{"formula": "CaCsN3O6", "sg": "R3", "xc": "r2SCAN meta-GGA", "magnetic moment per atom [μB per atom]": 0.00}
{"formula": "ZrWMo", "sg": "Imma", "xc": "r2SCAN meta-GGA", "magnetic moment per atom [μB per atom]": 0.00}
{"formula": "HP3-silicon disulfide", "xc": "r²SCAN+rVV10", "magnetic moment per atom [μB per atom]": 0.00}
{"formula": "cubic Ca3Cl3P", "xc": "r²SCAN+rVV10", "magnetic moment per atom [μB per atom]": 0.00}
{"formula": "MgO3Pb", "sg": "R-3", "xc": "r2SCAN meta-GGA", "magnetic moment per atom [μB per atom]": 0.00}
{"formula": "Bi2CoFeO6", "sg": "R3", "xc": "HSE06 hybrid DFT", "magnetic moment per atom [μB per atom]": 0.00}
{"formula": "BaGaH5", "sg": "Pmn21", "xc": "r2SCAN meta-GGA", "magnetic moment per atom [μB per atom]": 0.00}
{"formula": "Ca2MnO6W", "sg": "R3", "xc": "HSE06 hybrid DFT", "magnetic moment per atom [μB per atom]": 0.00}
{"formula": "B2FeTc2", "sg": "P4/mbm", "xc": "r2SCAN meta-GGA", "magnetic moment per atom [μB per atom]": 0.00}
{"formula": "La3BiO7", "sg": "Cmcm", "xc": "r2SCAN meta-GGA", "magnetic moment per atom [μB per atom]": 0.00}
{"formula": "Ba3Br4Cl2", "sg": "P1", "xc": "r²SCAN+rVV10", "magnetic moment per atom [μB per atom]": 0.00}
{"formula": "InTi2Zn", "sg": "P4/mmm", "xc": "GGA-PBEsol", "magnetic moment per atom [μB per atom]": 0.00}
{"formula": "Co2InPr", "sg": "Pmma", "xc": "r2SCAN meta-GGA", "remark": "4f moments left out; the magnetic order is undecided", "magnetic moment per atom [μB per atom]": 0.93}
{"formula": "Co2InY", "sg": "Pmma", "xc": "r2SCAN meta-GGA", "remark": "the magnetic order is undecided", "magnetic moment per atom [μB per atom]": 0.00}
{"formula": "Fe9LaSi4", "sg": "I4/mcm", "xc": "r2SCAN meta-GGA", "magnetic moment per atom [μB per atom]": 1.55}
{"formula": "MnFe6Al3", "sg": "P21/m", "xc": "r2SCAN meta-GGA", "magnetic moment per atom [μB per atom]": 1.78}